Calculations on the reaction Ir(EtCp)(cod)(g) + 15 HCOOH(g) → Ir(s) + 30 CO(g) + 51/2 H2(g) (cod: 1,5-cyclooctadiene) with optB88-vdW//rev-vdW-DF2 (remark: this method missed its lab check, putting depositions too far uphill) yield an electronic reaction energy of 34.99 eV, a reaction free energy with each gas at 1 bar (200 °C) of 1.96 eV, a reaction free energy with each gas at 1 bar (300 °C) of -3.54 eV and a reaction free energy with each gas at 1 bar (400 °C) of -9.08 eV.

Calculations on the net deposition reaction Ni(PF3)4 (g) + 2 SiH4 (g) -> NiSi2 (s) + 4 PF3 (g) + 4 H2 (g) with RPBE//rev-vdW-DF2 (remark: this method missed its lab check, putting depositions too far uphill) yield an electronic reaction energy of 0.50 eV, a reaction free energy with each gas at 1 bar (200 °C) of -3.05 eV, a reaction free energy with each gas at 1 bar (300 °C) of -3.71 eV and a reaction free energy with each gas at 1 bar (400 °C) of -4.37 eV.

With rev-vdW-DF2, we obtain for the reaction 9 RhSi(s) + Rh(acac)3(g) → 2 Rh5Si3(s) + 3 SiO2(s) + 39/4 C(s) + 21/4 CH4(g) (acac: acetylacetonate) (remark: this method missed its lab check, putting depositions too far uphill) an electronic reaction energy of -16.01 eV, a reaction free energy with each gas at 1 bar (200 °C) of -18.42 eV, a reaction free energy with each gas at 1 bar (300 °C) of -18.85 eV and a reaction free energy with each gas at 1 bar (400 °C) of -19.25 eV.

With r²SCAN+rVV10//rev-vdW-DF2, we obtain for the reaction Mo(CH2CHCH2)Cp(CO)2(g) + 8 HCOOH(g) → Mo(s) + 18 CO(g) + 13 H2(g) (remark: this method missed its lab check, putting depositions too far uphill) an electronic reaction energy of 23.14 eV, a reaction free energy with each gas at 1 bar (200 °C) of 5.03 eV, a reaction free energy with each gas at 1 bar (300 °C) of 1.98 eV and a reaction free energy with each gas at 1 bar (400 °C) of -1.09 eV.

With r²SCAN+rVV10//rev-vdW-DF2, we obtain for the reaction RuOF4(g) + 3 HCOOH(g) → Ru(s) + 3 CO2(g) + H2O(g) + 4 HF(g) (remark: this method missed its lab check, putting depositions too far uphill) an electronic reaction energy of -4.66 eV, a reaction free energy with each gas at 1 bar (200 °C) of -7.22 eV, a reaction free energy with each gas at 1 bar (300 °C) of -7.72 eV and a reaction free energy with each gas at 1 bar (400 °C) of -8.23 eV.

With r²SCAN+rVV10//rev-vdW-DF2, we obtain for the reaction Rh(cod)Cp(g) + 1/2 CH3CH(CH3)OH(g) → Rh(s) + cod(g) + CpH(g) + 1/2 CH3C(CH3)O(g) (cod: 1,5-cyclooctadiene) (remark: this method missed its lab check, putting depositions too far uphill) an electronic reaction energy of 0.79 eV, a reaction free energy with each gas at 1 bar (200 °C) of -0.24 eV, a reaction free energy with each gas at 1 bar (300 °C) of -0.44 eV and a reaction free energy with each gas at 1 bar (400 °C) of -0.63 eV.

With RPBE//rev-vdW-DF2, we obtain for the reaction 2 Ru(Me-amd)2(CO)2(g) + 3 SiH2I2(g) → Ru2Si3(s) + 4 CH3NCCH2(g) + 4 HCN(g) + 4 CO(g) + 9 H2(g) + 3 I2(g) (Me-amd: N,N'-dimethylacetamidinate) (remark: this method missed its lab check, putting depositions too far uphill) an electronic reaction energy of 15.59 eV, a reaction free energy with each gas at 1 bar (200 °C) of 0.85 eV, a reaction free energy with each gas at 1 bar (300 °C) of -1.74 eV and a reaction free energy with each gas at 1 bar (400 °C) of -4.33 eV.

Calculations on the reaction 3/2 NiAl(s) + Ni(EtCp)2(g) → 1/2 Ni5Al3(s) + 19/2 C(s) + 9/2 CH4(g) with r²SCAN+rVV10//rev-vdW-DF2 (remark: this method missed its lab check, putting depositions too far uphill) yield an electronic reaction energy of -5.80 eV, a reaction free energy with each gas at 1 bar (200 °C) of -7.83 eV, a reaction free energy with each gas at 1 bar (300 °C) of -8.20 eV and a reaction free energy with each gas at 1 bar (400 °C) of -8.55 eV.

Calculations on the reaction Co(CO)3(NO)(g) + 2 SiH4(g) → CoSi2(s) + 3 CO(g) + 4 H2(g) + NO(g) with optB88-vdW//rev-vdW-DF2 (remark: this method missed its lab check, putting depositions too far uphill) yield an electronic reaction energy of 2.29 eV, a reaction free energy with each gas at 1 bar (200 °C) of -0.93 eV, a reaction free energy with each gas at 1 bar (300 °C) of -1.53 eV and a reaction free energy with each gas at 1 bar (400 °C) of -2.13 eV.

Calculations on the reaction RhH(PF3)4(g) → 1/3 Rh2P(s) + 1/3 Rh(s) + 11/3 PF3(g) + HF(g) with optB88-vdW//rev-vdW-DF2 (remark: this method missed its lab check, putting depositions too far uphill) yield an electronic reaction energy of 1.60 eV, a reaction free energy with each gas at 1 bar (200 °C) of -1.26 eV, a reaction free energy with each gas at 1 bar (300 °C) of -1.81 eV and a reaction free energy with each gas at 1 bar (400 °C) of -2.35 eV.

With optB88-vdW//rev-vdW-DF2, we obtain for the reaction RuCp2(g) + 1/2 [Al(N(CH3)2)3]2(g) → RuAl(s) + 2 CpH(g) + 3 CH3NCH2(g) + 1/2 H2(g) (remark: this method missed its lab check, putting depositions too far uphill) an electronic reaction energy of 4.21 eV, a reaction free energy with each gas at 1 bar (200 °C) of 0.48 eV, a reaction free energy with each gas at 1 bar (300 °C) of -0.20 eV and a reaction free energy with each gas at 1 bar (400 °C) of -0.88 eV.

With rev-vdW-DF2, we obtain for the reaction Ru(tmm)(CO)3(g) + 6 Al(C2H5)3(g) → RuAl6(s) + CH3C(CH2)CH3(g) + 10 C2H4(g) + 8 C2H6(g) + 3 CO(g) (tmm: trimethylenemethane) (remark: this method missed its lab check, putting depositions too far uphill) an electronic reaction energy of 1.87 eV, a reaction free energy with each gas at 1 bar (200 °C) of -7.87 eV, a reaction free energy with each gas at 1 bar (300 °C) of -9.76 eV and a reaction free energy with each gas at 1 bar (400 °C) of -11.60 eV.

Calculations on the reaction Ti(N(CH3)2)4(g) + 3 Al(CH3)3(g) → Al3Ti(s) + 4 CH3NCH2(g) + 5/2 C2H6(g) + 4 CH4(g) with RPBE//rev-vdW-DF2 (remark: this method missed its lab check, putting depositions too far uphill) yield an electronic reaction energy of -0.27 eV, a reaction free energy with each gas at 1 bar (200 °C) of -3.66 eV, a reaction free energy with each gas at 1 bar (300 °C) of -4.33 eV and a reaction free energy with each gas at 1 bar (400 °C) of -4.99 eV.

With r²SCAN+rVV10//rev-vdW-DF2, we obtain for the reaction Ni(iPr-dad)2(g) + SiH3N(CH3)2(g) → NiSi(s) + CH3NCH2(g) + 10/3 CH3CCH(g) + 2 CH3CN(g) + 2 HCN(g) + 22/3 H2(g) (iPr-dad: 1,4-diisopropyl-1,4-diazabutadiene) (remark: this method missed its lab check, putting depositions too far uphill) an electronic reaction energy of 15.14 eV, a reaction free energy with each gas at 1 bar (200 °C) of 3.24 eV, a reaction free energy with each gas at 1 bar (300 °C) of 1.18 eV and a reaction free energy with each gas at 1 bar (400 °C) of -0.89 eV.

Calculations on the net deposition reaction WCl6 (g) + 5 SiH2I2 (g) -> WSi2 (s) + 3 SiCl2 (g) + 10 HI (g) with r²SCAN+rVV10//rev-vdW-DF2 (remark: this method missed its lab check, putting depositions too far uphill) yield an electronic reaction energy of 7.08 eV, a reaction free energy with each gas at 1 bar (200 °C) of 1.98 eV, a reaction free energy with each gas at 1 bar (300 °C) of 1.04 eV and a reaction free energy with each gas at 1 bar (400 °C) of 0.10 eV.

Calculations on the reaction Al(CH3CH(CH2)CH3)3(g) + Rh(CH2CHCH2)(CO)2(g) → RhAl(s) + 3 CH3C(CH2)CH3(g) + 1/2 CH3CHCH2(g) + 1/2 CH2CCH2(g) + 2 CO(g) + 3/2 H2(g) with r²SCAN+rVV10//rev-vdW-DF2 (remark: this method missed its lab check, putting depositions too far uphill) yield an electronic reaction energy of 1.74 eV, a reaction free energy with each gas at 1 bar (200 °C) of -2.59 eV, a reaction free energy with each gas at 1 bar (300 °C) of -3.38 eV and a reaction free energy with each gas at 1 bar (400 °C) of -4.16 eV.

With rev-vdW-DF2, we obtain for the reaction 5 Al(C2H5)3(g) + TaI5(g) → Ta(s) + 5 Al(C2H5)2I(g) + 5/2 C2H4(g) + 5/2 C2H6(g) (remark: this method missed its lab check, putting depositions too far uphill) an electronic reaction energy of -1.84 eV, a reaction free energy with each gas at 1 bar (200 °C) of -4.63 eV, a reaction free energy with each gas at 1 bar (300 °C) of -5.19 eV and a reaction free energy with each gas at 1 bar (400 °C) of -5.73 eV.

With rev-vdW-DF2, we obtain for the reaction NiCp(NO)(g) + 4 Al(CH3)3(g) → NiAl3(s) + AlCp(g) + HCN(g) + CO(g) + 5/2 H2(g) + 10 CH3(g) (remark: this method missed its lab check, putting depositions too far uphill) an electronic reaction energy of 18.39 eV, a reaction free energy with each gas at 1 bar (200 °C) of 10.62 eV, a reaction free energy with each gas at 1 bar (300 °C) of 9.29 eV and a reaction free energy with each gas at 1 bar (400 °C) of 7.97 eV.

With optB88-vdW//rev-vdW-DF2, we obtain for the reaction Mo(N(CH3)2)4(g) + 2 SiH3N(CH3)2(g) → MoSi2(s) + 6 CH3NCH2(g) + 6 H2(g) (remark: this method missed its lab check, putting depositions too far uphill) an electronic reaction energy of 4.93 eV, a reaction free energy with each gas at 1 bar (200 °C) of -1.94 eV, a reaction free energy with each gas at 1 bar (300 °C) of -3.13 eV and a reaction free energy with each gas at 1 bar (400 °C) of -4.34 eV.

Calculations on the reaction 3 Ir(CH2CHCH2)3(g) + 5/2 Si2H6(g) → Ir3Si5(s) + 9 CH3CHCH2(g) + 3 H2(g) with optB88-vdW//rev-vdW-DF2 (remark: this method missed its lab check, putting depositions too far uphill) yield an electronic reaction energy of -12.35 eV, a reaction free energy with each gas at 1 bar (200 °C) of -16.80 eV, a reaction free energy with each gas at 1 bar (300 °C) of -17.79 eV and a reaction free energy with each gas at 1 bar (400 °C) of -18.77 eV.

With r²SCAN+rVV10//rev-vdW-DF2, we obtain for the reaction Ru(chd)(CO)3(g) + SiH3CH3(g) → RuSi(s) + chd(g) + 1/6 C6H6(g) + 3 CO(g) + 5/2 H2(g) (chd: 1,3-cyclohexadiene) (remark: this method missed its lab check, putting depositions too far uphill) an electronic reaction energy of 2.47 eV, a reaction free energy with each gas at 1 bar (200 °C) of -0.82 eV, a reaction free energy with each gas at 1 bar (300 °C) of -1.42 eV and a reaction free energy with each gas at 1 bar (400 °C) of -2.01 eV.

Calculations on the reaction Ta(CH3O)5(g) + 4 SiH3Cl(g) → TaSi2(s) + 2 SiCl2(g) + 5 CO(g) + 27/2 H2(g) with RPBE//rev-vdW-DF2 (remark: this method missed its lab check, putting depositions too far uphill) yield an electronic reaction energy of 11.55 eV, a reaction free energy with each gas at 1 bar (200 °C) of 0.11 eV, a reaction free energy with each gas at 1 bar (300 °C) of -1.83 eV and a reaction free energy with each gas at 1 bar (400 °C) of -3.78 eV.

Calculations on the reaction TaBr5(g) + 7/3 [AlI3]2(g) + 7 H2(g) → Al3Ta(s) + 5/3 AlBr3(g) + 14 HI(g) with r²SCAN+rVV10//rev-vdW-DF2 (remark: this method missed its lab check, putting depositions too far uphill) yield an electronic reaction energy of 13.36 eV, a reaction free energy with each gas at 1 bar (200 °C) of 9.03 eV, a reaction free energy with each gas at 1 bar (300 °C) of 8.23 eV and a reaction free energy with each gas at 1 bar (400 °C) of 7.46 eV.

Calculations on the reaction Ti(CH3)Cl3(g) + 5 Al(CH3)2Cl(g) + 7/2 H2(g) → TiAl(s) + 4 Al(CH3)Cl2(g) + 7 CH4(g) with r²SCAN+rVV10//rev-vdW-DF2 (remark: this method missed its lab check, putting depositions too far uphill) yield an electronic reaction energy of -5.07 eV, a reaction free energy with each gas at 1 bar (200 °C) of -4.65 eV, a reaction free energy with each gas at 1 bar (300 °C) of -4.68 eV and a reaction free energy with each gas at 1 bar (400 °C) of -4.70 eV.

Calculations on the reaction 4 Al(C2H5)3(g) + TiCl4(g) → Ti(s) + 4 Al(C2H5)2Cl(g) + 4 C2H4(g) + 2 H2(g) with optB88-vdW//rev-vdW-DF2 (remark: this method missed its lab check, putting depositions too far uphill) yield an electronic reaction energy of 3.53 eV, a reaction free energy with each gas at 1 bar (200 °C) of -0.28 eV, a reaction free energy with each gas at 1 bar (300 °C) of -0.97 eV and a reaction free energy with each gas at 1 bar (400 °C) of -1.64 eV.

With r²SCAN+rVV10//rev-vdW-DF2, we obtain for the reaction 3/13 Al3Ti(s) + Ti(CH3)Cl3(g) → 9/13 AlCl3(s) + TiC(s) + 3/13 TiCl4(g) + 3/2 H2(g) (remark: this method missed its lab check, putting depositions too far uphill) an electronic reaction energy of -1.63 eV, a reaction free energy with each gas at 1 bar (200 °C) of -1.82 eV, a reaction free energy with each gas at 1 bar (300 °C) of -1.81 eV and a reaction free energy with each gas at 1 bar (400 °C) of -1.81 eV.

Calculations on the reaction 2 Ir(s) + B2H6(g) → 2 IrB(s) + 3 H2(g) with r²SCAN+rVV10//rev-vdW-DF2 (remark: not checked against measurements) yield an electronic reaction energy of -0.87 eV, a reaction free energy with each gas at 1 bar (200 °C) of -2.24 eV, a reaction free energy with each gas at 1 bar (300 °C) of -2.45 eV and a reaction free energy with each gas at 1 bar (400 °C) of -2.67 eV.

With RPBE//rev-vdW-DF2, we obtain for the reaction Co(iPr-dad)2(g) + 1/2 Si2H6(g) → CoSi(s) + 2 CH3CH(CH3)NCCHNC(CH3)CH3(g) + 7/2 H2(g) (iPr-dad: 1,4-diisopropyl-1,4-diazabutadiene) (remark: this method missed its lab check, putting depositions too far uphill) an electronic reaction energy of 1.27 eV, a reaction free energy with each gas at 1 bar (200 °C) of -2.19 eV, a reaction free energy with each gas at 1 bar (300 °C) of -2.79 eV and a reaction free energy with each gas at 1 bar (400 °C) of -3.39 eV.

With rev-vdW-DF2, we obtain for the reaction 5 CoSi(s) + Co(tmeda)Cl2(g) → 3 Co2Si(s) + 1/2 Si3N4(s) + 2 C(s) + 1/2 SiCl4(g) + 4 CH4(g) (tmeda: tetramethylethylenediamine) (remark: this method missed its lab check, putting depositions too far uphill) an electronic reaction energy of -5.23 eV, a reaction free energy with each gas at 1 bar (200 °C) of -7.78 eV, a reaction free energy with each gas at 1 bar (300 °C) of -8.22 eV and a reaction free energy with each gas at 1 bar (400 °C) of -8.65 eV.

With rev-vdW-DF2, we obtain for the reaction 1/2 [RhCl3]2(g) + Si2H6(g) → RhSi(s) + SiHCl3(g) + 5/2 H2(g) (remark: this method missed its lab check, putting depositions too far uphill) an electronic reaction energy of -6.02 eV, a reaction free energy with each gas at 1 bar (200 °C) of -6.96 eV, a reaction free energy with each gas at 1 bar (300 °C) of -7.13 eV and a reaction free energy with each gas at 1 bar (400 °C) of -7.30 eV.

Calculations on the reaction 3 PtSi(s) + Pt(CH3)2(CO)2(g) → 2 Pt2Si(s) + SiO2(s) + 5/2 C(s) + 3/2 CH4(g) with RPBE//rev-vdW-DF2 (remark: this method missed its lab check, putting depositions too far uphill) yield an electronic reaction energy of -6.41 eV, a reaction free energy with each gas at 1 bar (200 °C) of -5.91 eV, a reaction free energy with each gas at 1 bar (300 °C) of -5.82 eV and a reaction free energy with each gas at 1 bar (400 °C) of -5.71 eV.

Calculations on the net deposition reaction Ti(C6H6)2 (g) + 2 SiH2Cl2 (g) -> TiSi2 (s) + 2 C6H6 (g) + 4 HCl (g) with RPBE//rev-vdW-DF2 (remark: this method missed its lab check, putting depositions too far uphill) yield an electronic reaction energy of 0.83 eV, a reaction free energy with each gas at 1 bar (200 °C) of -0.96 eV, a reaction free energy with each gas at 1 bar (300 °C) of -1.33 eV and a reaction free energy with each gas at 1 bar (400 °C) of -1.69 eV.